Computed values

Calculations on GaAs3O9 (Cc) with r²SCAN yield a magnetic moment of 0.00 μB per atom. Calculations on BiOI (R-3m, No. 166) with r2SCAN+D4 yield a magnetic moment of 0.00 μB per atom. With r²SCAN, we obtain for TaVO4 (I41md, No. 109) a magnetic moment of 0.33 μB per atom. Calculations on Nb2Co3Ge (P63/mmc, No. 194) with r²SCAN yield a magnetic moment of 1.06 μB per atom.